DFT results

Formula & Symmetry & System & Method & Remark & Result \\
\hline
In4Ga2Se5S & Cm & sheet, 1 layer & PBE+D3(BJ) & - & calculated band-gap energy 1.6 eV \\
ZnMg$_3$Cd$_8$Pt$_2$Pd$_2$ & Fmm2 & - & DFT-r2SCAN & doubtful: it includes the strain energy of another functional's geometry & mixing enthalpy with respect to Pmm2 PdPtCd$_4$Zn$_2$ and Pmm2 PdPtCd$_4$Mg$_2$ -2.913 meV per atom \\